Simulation summary

We ran DFT (PBEsol) on ScCu2InO4 [P-3m1] and found that its c33 is 367.1 GPa, its c44 is 18.78 GPa, its isotropic Poisson ratio (VRH) is 0.366, its longitudinal sound velocity vl (polycrystalline) is 5.956 km s⁻¹, its aggregate shear-wave velocity VS is 2.742 km s⁻¹ and its θD from elastic constants is 390.4 K. We ran DFT (PBE) on Fe3Co2Ni [P-3m1] and found that its length of lattice vector a is 4.022 Å, its lattice constant c is 4.936 Å, its crystallographic density Dx is 8.263 g/cm³ and its average nearest-neighbor distance ⟨dNN⟩ is 2.456 Å. We ran DFT (PBEsol) on Hf3WTi2N6 [C2/m] and found that its E_form is -1.6 eV/atom. We ran DFT (PBEsol) on Mn2SiTeO7 [Cm] (-2.4% biaxial strain in the (001) plane) and found that its length of lattice vector a is 6.168 Å, its unit-cell parameter b is 7.946 Å, its lattice constant c is 5.139 Å, its crystallographic density Dx is 4.992 g/cm³, its average nearest-neighbor distance ⟨dNN⟩ is 1.805 Å and its shortest Si–neighbor distance in the first coordination shell is 1.688 Å. We ran SevenNet-0+D3(BJ) (machine-learned potential) on In4Sb3Bi [P-4m2] and found that its cell volume per atom is 36 A^3/atom. We ran optB88-vdW on WReS2Se2 [P3m1] and found that its E_form is -0.5 eV/atom. We ran DFT (r2SCAN) on HgZn2SeTe2 [P3m1] and found that its E_form is -0.5 eV/atom. We ran LAK on cubic perovskite BaMoO3 [Pm-3m] and found that its density of electronic states g(E) within roughly 0.4 eV on either side of the Fermi level is 0.394 states/eV per atom. When unstrained WO3 (P21/c) is measured, the smallest direct gap is 3.5 eV (direct optical gap, photoelectrochemical). We ran HSE06@PBE on monoclinic WO3 [P21/c] (+1.6% uniaxial strain along [001], other dimensions held) (remark: doubtful: a control may not isolate what it is meant to, or may not be quite as described) and found that its computed lowest direct bandgap is 2.738 eV. When TaNbFe4In2 [R-3m] (+2.4% biaxial strain in the (0001) plane, other dimensions held) is calculated with TPSS (remark: doubtful), the density of electronic states g(E) within roughly 0.2 eV on either side of the Fermi level is 0.138 states/eV per atom. When YScO3 [R-3c] is calculated with DFT (PBE), the hole effective mass mh* harmonically averaged over directions is 0.772 m_0. We ran PET-OMAD-S+D3(BJ) (machine-learned potential) on SnPtS4 [P-3m1] (+1.5% biaxial strain in the (0001) plane) (remark: doubtful: it relaxed to a cell whose proportions differ from the given one's by over 8%) and found that its cell volume per atom is 18 A^3/atom.